DFT results

| Formula | Symmetry | Case | Theory | Remark | Result | observed |
|---|---|---|---|---|---|---|
| rhombohedral hafnium | R-3m | - | LAK | - | calculated band gap 0.00 eV | Hf (hcp, P63/mmc): band gap 0 eV (a metal, no gap) |
| monoclinic B2PAs | Cm | - | r2SCAN meta-GGA | - | cell volume per atom 12.6 Å³ per atom | - |
| LaHI2 | P63/mmc | - | vdW-DF | - | cell volume per atom 32.7 Å³ per atom | - |
| tetragonal Ba2IrScO6 | I4/mmm | - | DFT (PBEsol) | doubtful | cell volume per atom 13.3 Å³ per atom | - |
| triclinic Sc2HfZr3Al6 | P1 | - | PET-MAD-S 1.6 (machine-learned potential) | - | formation enthalpy -0.47 eV per atom | - |
| cubic UCo4In | F-43m | - | PET-OMat-S (machine-learned potential) | - | cell volume per atom 14.0 Å³ per atom | - |
| orthorhombic MnPdP | Pmmn | two-up, two-down spin sequence | DFT-LDA | doubtful: it includes the strain energy of another functional's geometry | ΔE vs. the calculation with initially parallel spins 108.1 meV per Mn atom | - |
| tetragonal LiAlSiS4 | I-4 | - | MS0 | doubtful | m_h* (harmonic average over directions) 1.662 mₑ | - |
| tetragonal HfZrSnO6 | I4mm | - | r2SCAN meta-GGA | - | formation enthalpy -3.05 eV per atom | - |
| orthorhombic Ga6P4SbAs | C222 | - | PBEsol+D3(BJ) | - | effective mass of electrons 0.09 mₑ | - |
| trigonal Mg2In2S3Te2 | P-3m1 | - | BEEF-vdW | - | elastic stiffness c13 4.90 GPa; elastic stiffness c33 22.69 GPa; elastic stiffness c44 4.31 GPa; VRH Poisson's ratio 0.297 | - |
| trigonal CoIr2In3 | P-3m1 | fixed CoNi2In3 cell | r2SCAN meta-GGA | - | magnetization M 0.22 μB/atom | - |
| tetragonal FeCu3 | I4/mmm | - | r2SCAN+rVV10 | - | formation enthalpy 0.15 eV per atom | - |
| cubic Ag2HfSO6 | Fm-3m | at a pressure of 10 GPa | r2SCANh | - | cell volume per atom 9.9 Å³ per atom | - |
| tetragonal MnPt6In | P4/mmm | strained +5.4% in shear between [110] and [001] | PET-OMat-S (machine-learned potential) | - | E(ε) − E(0) 10.30 meV atom⁻¹; τ_shear 3.913 GPa | - |
| hexagonal YAgAl | P-6m2 | - | HSE12s | - | calculated band gap 0.00 eV | - |